{"formula": "ScPdCuNi3", "sg": "R3m", "xc": "r2SCAN meta-GGA", "ΔEf [eV/atom]": -0.4}
{"formula": "vacancy-ordered double perovskite Rb2PtCl6", "case": "K substituting for Rb, 1 in 8", "xc": "r2SCAN meta-GGA", "substitution energy [eV]": 0.2}